First-principles data

| Compound | Space group | Functional | Remark | Enthalpy of mixing ΔH_mix from the P3̄m1 end members Ba₃SrTa₂O₉ and Ba₃SrNb₂O₉ [meV atom⁻¹] |
|---|---|---|---|---|
| Ba₃SrTaNbO₉ | P3m1, no. 156 | BEEF-vdW | doubtful: the cell and its end members may not have kept one structure | -0.324 |